Computed values

PBEsol run on LaRu2Ge2 (No. 139) (remark: without LO-TO splitting) finished: highest Γ-point phonon frequency = 288 1/cm
PBEsol run on NaErSe2 (R-3m) finished: magnetization M = 0.73 μB/atom
HSE06+D3 run on ZnAsS3 (No. 12), biaxial ε_∥ = +1%, (001) plane (remark: without LO-TO splitting) finished: highest Γ-point phonon frequency = 438 1/cm
MACE-MPA-0+D3(BJ) (machine-learned potential) run on Au3TaSSe3 (No. 160) (remark: without LO-TO splitting) finished: highest Γ-point phonon frequency = 321 1/cm
HSE06 run on Sc2NiAl8 (No. 123) finished: formation energy = -0.52 eV per atom
PBEsol run on Cs3RbN6Br2 (No. 75) finished: bulk modulus B_0 = 16 GPa
r2SCAN run on Ga7N3Sb4 (No. 146) finished: calculated band gap = 0.20 eV
r2SCAN run on PtTe2 (Pnnm) finished: D(E) averaged from about 0.2 eV below to about 0.2 eV above E_F = 0.655 states/eV per atom
PET-OMAD-S (machine-learned potential) run on Ga2AlP2Sb (Cm) finished: Debye temperature from elastic constants = 351.4 K
r2SCAN run on CaP3 (C2/m) finished: volume per atom = 20.5 Å³ per atom
PBEsol+DMFT run on MnNi3Ga2 (No. 164) finished: maximum long-time d-shell magnetic moment in the paramagnetic phase = 3.501 μ_B, largest instantaneous d-shell magnetic moment = 3.660 μ_B
PBEsol+DMFT run on YNi (No. 11) finished: calculated band gap = 0.00 eV
r²SCAN50 run on B2PSb (No. 160), biaxial ε_∥ = +4.5%, (11-20) plane finished: calculated E_g^dir = 3.604 eV
r2SCAN run on MoPd3Se8 (R-3) finished: bulk modulus B_0 = 98 GPa
r2SCAN run on Ga2C (No. 194) finished: lowest zone-centre optic mode frequency (negative when imaginary) = 70.35 1/cm
r2SCAN run on Zr3VP4 (P3m1) finished: lowest zone-centre optic mode frequency (negative when imaginary) = 111.8 1/cm
r2SCAN run on BaCuCrAs2 (No. 119) finished: D(E) averaged from about 0.4 eV below to about 0.4 eV above E_F = 0.385 states/eV per atom, spin polarization around the Fermi energy = 94.99 %, maximum local spin moment = 3.219 μ_B
HSE06 run on Ba4Ge3O10 (I4/mmm) (remark: without LO-TO splitting) finished: highest Γ-point phonon frequency = 623 1/cm
r2SCAN run on In6NP2As3 (No. 156), ε_biax = +2% in the (0001) plane, all other strains zero finished: strain energy per atom = 9.366 meV per atom, mean in-plane stress (negative in compression) = 2.832 GPa
SG4 run on KNa2Au3As2 (R-3m) finished: volume per atom = 23.5 Å³ per atom
PBEsol run on tau-manganese aluminum (No. 123), biaxial ε_∥ = -1.6%, (110) plane finished: volume per atom = 12.5 Å³ per atom
HSE06 run on BaPb2F6 (No. 71), at 5 GPa finished: calculated band gap = 5.72 eV
HSE06 run on Ag3NbS2TeSe (No. 8) finished: calculated E_g^dir = 2.531 eV
r2SCAN run on ScInN2 (No. 156) finished: volume per atom = 15.0 Å³ per atom